According to r2SCAN meta-GGA, YZnAl [Pnma, #62] has a ⟨q_Bader⟩(Y) of 1.54 e, a ⟨q_Bader⟩(Zn) of -1.46 e and a ⟨q_Bader⟩(Al) of -0.08 e. According to r2SCAN meta-GGA, La2Bi2Ti3O12 [I4/mmm] has a ⟨q_Bader⟩(La) of 2.17 e, a ⟨q_Bader⟩(Bi) of 1.99 e, a ⟨q_Bader⟩(Ti) of 2.32 e and a ⟨q_Bader⟩(O) of -1.27 e. At the r2SCAN meta-GGA level, MoAs4 [C2/c] shows a ⟨q_Bader⟩(Mo) of 0.71 e and a ⟨q_Bader⟩(As) of -0.18 e. According to r2SCAN meta-GGA, Heusler LiNi2Sn has a ⟨q_Bader⟩(Li) of 0.84 e, a ⟨q_Bader⟩(Ni) of -0.45 e and a ⟨q_Bader⟩(Sn) of 0.06 e. According to r2SCAN meta-GGA, Y4Ir3Ag [R-3m] has a ⟨q_Bader⟩(Y) of 1.67 e, a ⟨q_Bader⟩(Ir) of -1.93 e and a ⟨q_Bader⟩(Ag) of -0.88 e. According to r2SCAN+rVV10, La4CoCl5 [C2/m, #12] has a ⟨q_Bader⟩(La) of 1.49 e, a ⟨q_Bader⟩(Co) of -1.91 e and a ⟨q_Bader⟩(Cl) of -0.81 e. At the r2SCAN meta-GGA level, CaLaS2 [P4/mmm] shows a ⟨q_Bader⟩(Ca) of 1.47 e, a ⟨q_Bader⟩(La) of 1.65 e and a ⟨q_Bader⟩(S) of -1.56 e. At the r2SCAN meta-GGA level, RhNbO4 [Cmmm, #65] shows a ⟨q_Bader⟩(Rh) of 1.51 e, a ⟨q_Bader⟩(Nb) of 2.85 e and a ⟨q_Bader⟩(O) of -1.09 e. According to r2SCAN+rVV10, BaPbSn2Se4 [P2/m, #10] has a ⟨q_Bader⟩(Ba) of 1.40 e, a ⟨q_Bader⟩(Pb) of 0.90 e, a ⟨q_Bader⟩(Sn) of 0.95 e and a ⟨q_Bader⟩(Se) of -1.05 e. According to r2SCAN meta-GGA, Ti2RuIr [P4/mmm, #123] has a ⟨q_Bader⟩(Ti) of 1.50 e, a ⟨q_Bader⟩(Ru) of -1.19 e and a ⟨q_Bader⟩(Ir) of -1.81 e. According to r2SCAN meta-GGA, Ti2PtAuAl2 [P-6m2] has a ⟨q_Bader⟩(Ti) of 1.33 e, a ⟨q_Bader⟩(Pt) of -3.21 e, a ⟨q_Bader⟩(Au) of -2.77 e and a ⟨q_Bader⟩(Al) of 1.65 e. At the r2SCAN meta-GGA level, Cu2Sn [Fd-3m] shows a ⟨q_Bader⟩(Cu) of -0.12 e and a ⟨q_Bader⟩(Sn) of 0.25 e.